Within DD-r2SCAN, Ba on Hf's site next to a vacancy of O in monoclinic HfO2 [P21/c] (on the O site with 3 Hf neighbours at a mean 2.08 Å, net spin 1 μB at charge -1 and 0 μB at charge -2) (remark: the host also self-traps holes; such values missed their lab check) is found to have a vertical emission energy for radiative hole capture at charge state -2 of 4.73 eV.
Within HISS, the Sb(La) defect in hexagonal La₂O₃ [P3̄m1] (spin magnetic moments of 0 and 1 μB in charge states +2 and +1, respectively, metastable in charge state +1) (remark: one charge is never the lowest (negative U); the host also self-traps holes; such values missed their lab check) is found to have a vertical emission energy for radiative hole capture at charge state +1 of 1.24 eV and an E_abs for hole photoemission to the valence band from q = +2 (vertical) of 5.75 eV.